MgTi4S8 in R-3m was studied in r2SCAN, where its average volume of magnesium atoms by Bader partitioning equals 5.7 Å³, its average volume of titanium atoms by Bader partitioning equals 8.9 Å³ and its average volume of sulfur atoms by Bader partitioning equals 26.1 Å³.

Na3PuCl8 in P2 was studied in r2SCAN+U, where its average volume of sodium atoms by Bader partitioning equals 9.6 Å³, its average volume of plutonium atoms by Bader partitioning equals 18.1 Å³ and its average volume of chlorine atoms by Bader partitioning equals 35.6 Å³.

Within r2SCAN, HfBi in P213 is found to have an average volume of hafnium atoms by Bader partitioning of 18.0 Å³ and an average volume of bismuth atoms by Bader partitioning of 29.8 Å³.

Within r2SCAN+rVV10, Cs3Pb2PaSe6 in C2/m is found to have an average volume of cesium atoms by Bader partitioning of 38.3 Å³, an average volume of lead atoms by Bader partitioning of 26.7 Å³, an average volume of protactinium atoms by Bader partitioning of 20.4 Å³ and an average volume of selenium atoms by Bader partitioning of 37.1 Å³.

InGeTe3 in R-3 was studied in r2SCAN+rVV10, where its average volume of indium atoms by Bader partitioning equals 20.2 Å³, its average volume of germanium atoms by Bader partitioning equals 19.8 Å³ and its average volume of tellurium atoms by Bader partitioning equals 39.7 Å³.

Within r2SCAN, SbP5O14 in Pnma is found to have an average volume of antimony atoms by Bader partitioning of 15.0 Å³, an average volume of phosphorus atoms by Bader partitioning of 2.9 Å³ and an average volume of oxygen atoms by Bader partitioning of 15.9 Å³.

Y4Cu3Ga in R-3m was studied in r2SCAN, where its average volume of yttrium atoms by Bader partitioning equals 16.8 Å³, its average volume of copper atoms by Bader partitioning equals 24.9 Å³ and its average volume of gallium atoms by Bader partitioning equals 28.6 Å³.

Within r2SCAN, Nb5Ge3 in I4/mcm is found to have an average volume of niobium atoms by Bader partitioning of 15.6 Å³ and an average volume of germanium atoms by Bader partitioning of 18.5 Å³.

Sc2ZrTiN4 in P2/m was studied in r2SCAN, where its average volume of scandium atoms by Bader partitioning equals 8.7 Å³, its average volume of zirconium atoms by Bader partitioning equals 10.7 Å³, its average volume of titanium atoms by Bader partitioning equals 8.3 Å³ and its average volume of nitrogen atoms by Bader partitioning equals 13.0 Å³.

Within r2SCAN+rVV10, C3H3F3NNaO3S in Pnma is found to have an average volume of sodium atoms by Bader partitioning of 8.6 Å³, an average volume of carbon atoms by Bader partitioning of 7.7 Å³, an average volume of oxygen atoms by Bader partitioning of 17.4 Å³, an average volume of nitrogen atoms by Bader partitioning of 21.7 Å³, an average volume of hydrogen atoms by Bader partitioning of 6.1 Å³ and an average volume of sulfur atoms by Bader partitioning of 4.7 Å³.

Within r2SCAN, monoclinic CsHSO4 is found to have an average volume of cesium atoms by Bader partitioning of 36.5 Å³, an average volume of hydrogen atoms by Bader partitioning of 1.4 Å³, an average volume of sulfur atoms by Bader partitioning of 3.7 Å³ and an average volume of oxygen atoms by Bader partitioning of 18.0 Å³.

RbCrI3 in C2/c was studied in r2SCAN+U+rVV10, where its average volume of rubidium atoms by Bader partitioning equals 31.1 Å³, its average volume of chromium atoms by Bader partitioning equals 13.7 Å³ and its average volume of iodine atoms by Bader partitioning equals 48.4 Å³.

VCoRuSi in F-43m was studied in r2SCAN, where its average volume of vanadium atoms by Bader partitioning equals 8.9 Å³, its average volume of cobalt atoms by Bader partitioning equals 11.2 Å³, its average volume of ruthenium atoms by Bader partitioning equals 16.6 Å³ and its average volume of silicon atoms by Bader partitioning equals 12.0 Å³.

CsRb2I3 in P-3m1 was studied in r2SCAN+rVV10, where its average volume of cesium atoms by Bader partitioning equals 42.0 Å³, its average volume of rubidium atoms by Bader partitioning equals 31.1 Å³ and its average volume of iodine atoms by Bader partitioning equals 64.4 Å³.

Within r2SCAN+rVV10, La4HfAs5 in I4 is found to have an average volume of lanthanum atoms by Bader partitioning of 22.5 Å³, an average volume of hafnium atoms by Bader partitioning of 16.2 Å³ and an average volume of arsenic atoms by Bader partitioning of 33.0 Å³.

NaLiCdTe2 in P3m1 was studied in r2SCAN+rVV10, where its average volume of sodium atoms by Bader partitioning equals 10.3 Å³, its average volume of lithium atoms by Bader partitioning equals 4.1 Å³, its average volume of cadmium atoms by Bader partitioning equals 24.1 Å³ and its average volume of tellurium atoms by Bader partitioning equals 50.9 Å³.